rocksalt LuTe (Fm-3m), geometry optimized at the r²SCAN level | LAK (remark: without dispersion, so weakly bound layers or chains may lie too far apart; the lattice has imaginary phonons at 295 K in one or more functionals) | vF (Fermi-surface average) 8.91 ×10⁵ m/s
luberoite (Pt5Se4), r²SCAN geometry, b < a < c setting | hybrid DFT (HSE06) | vF (Fermi-surface average) 6.40 ×10⁵ m/s
cubic BaPtAs, geometry optimized at the r²SCAN level | LAK (remark: without dispersion, so weakly bound layers or chains may lie too far apart) | vF (Fermi-surface average) 3.13 ×10⁵ m/s
LaPt2Ge2 (P2_1/c), r²SCAN geometry, b < c < a setting | LAK | vF (Fermi-surface average) 5.26 ×10⁵ m/s
cubic ReO3 (Pm-3m), geometry optimized at the r²SCAN level | r²SCAN+SOC | vF (Fermi-surface average) 8.82 ×10⁵ m/s
La4Pb3 (I-43d), r2SCAN structure | LAK (remark: its Fermi surface is small, so slight doping could change this greatly; it has a gap, or nearly one, in some functional, so may be no metal) | vF (Fermi-surface average) 3.64 ×10⁵ m/s
Nb2InC MAX phase (P63/mmc), r2SCAN structure | r²SCAN+SOC | vF (Fermi-surface average) 5.35 ×10⁵ m/s
YCoGe2 (Cmcm), r2SCAN structure, axes c < a < b | LAK | vF (Fermi-surface average) 6.04 ×10⁵ m/s
HfSb (P2_13), geometry optimized at the r²SCAN level | LAK | vF (Fermi-surface average) 6.51 ×10⁵ m/s
LiMg2Ga (Fm-3m), geometry optimized at the r²SCAN level | DFT (PBEsol) | vF (Fermi-surface average) 7.29 ×10⁵ m/s
cubic Laves phase LuIr2, geometry optimized at the r²SCAN level | LAK | vF (Fermi-surface average) 3.27 ×10⁵ m/s
Mo3CoB3 (Cmcm), relaxed using the r2SCAN functional, a the shortest axis and c the longest | DFT (PBEsol) | vF (Fermi-surface average) 3.00 ×10⁵ m/s
B33 HfPt (Cmcm), structure optimized with r2SCAN, axes chosen so that b > c > a | DFT (PBEsol) (remark: the lattice has imaginary phonons at 295 K in one or more functionals) | vF (Fermi-surface average) 5.47 ×10⁵ m/s
LaAl4 (I4/mmm), r2SCAN structure | hybrid DFT (HSE06) | vF (Fermi-surface average) 7.87 ×10⁵ m/s
L10 PtHg, geometry optimized at the r²SCAN level | DFT (PBEsol) | vF (Fermi-surface average) 11.2 ×10⁵ m/s
KAu3Sn3 (Pmmn), relaxed using the r2SCAN functional, a the shortest axis and c the longest | r²SCAN+SOC | vF (Fermi-surface average) 6.98 ×10⁵ m/s
B2 HfRh, geometry optimized at the r²SCAN level | hybrid DFT (HSE06) (remark: the lattice has imaginary phonons at 295 K in one or more functionals) | vF (Fermi-surface average) 7.30 ×10⁵ m/s
Pt5TlSi (P4/mmm), r2SCAN structure | DFT (r2SCAN) | vF (Fermi-surface average) 6.13 ×10⁵ m/s
K6ZnBi5 (Pmmn), r2SCAN structure, axes a < c < b | r²SCAN+SOC (remark: without dispersion, so weakly bound layers or chains may lie too far apart; its Fermi surface is small, so slight doping could change this greatly) | vF (Fermi-surface average) 3.18 ×10⁵ m/s
YPdTl (P-62m), geometry optimized at the r²SCAN level | DFT (r2SCAN) | vF (Fermi-surface average) 4.73 ×10⁵ m/s
CuBe2 (Fd-3m), geometry optimized at the r²SCAN level | DFT (PBEsol) | vF (Fermi-surface average) 8.94 ×10⁵ m/s
L21 Ni2NbSn, geometry optimized at the r²SCAN level | DFT (PBEsol) (remark: the lattice has imaginary phonons at 295 K in one or more functionals) | vF (Fermi-surface average) 4.36 ×10⁵ m/s
RbAu3Ga2 (Pnma), r²SCAN geometry, b < c < a setting | LAK | vF (Fermi-surface average) 5.62 ×10⁵ m/s
BaCu4As2 (R-3m), geometry optimized at the r²SCAN level | LAK | vF (Fermi-surface average) 5.70 ×10⁵ m/s
Lu3Cu3Ga8 (Immm), r2SCAN structure, axes a < b < c | DFT (PBEsol) | vF (Fermi-surface average) 5.10 ×10⁵ m/s
Ru7B3 (P63mc), r2SCAN structure | DFT (r2SCAN) | vF (Fermi-surface average) 2.15 ×10⁵ m/s
Ni2HfSb (P6_3/mmc), geometry optimized at the r²SCAN level | r²SCAN+SOC | vF (Fermi-surface average) 3.48 ×10⁵ m/s
BaAl2 (Fd-3m), geometry optimized at the r²SCAN level | DFT (r2SCAN) | vF (Fermi-surface average) 7.28 ×10⁵ m/s
BaPb3 (R-3m), geometry optimized at the r²SCAN level | LAK | vF (Fermi-surface average) 7.20 ×10⁵ m/s
Li4RhH5 (I4/mmm), geometry optimized at the r²SCAN level | LAK | vF (Fermi-surface average) 6.73 ×10⁵ m/s
Nb3Te4 (P63/m), r2SCAN structure | DFT (r2SCAN) (remark: without dispersion, so weakly bound layers or chains may lie too far apart) | vF (Fermi-surface average) 2.64 ×10⁵ m/s
Ba5Ga5Sn (P-6m2), geometry optimized at the r²SCAN level | LAK | vF (Fermi-surface average) 5.00 ×10⁵ m/s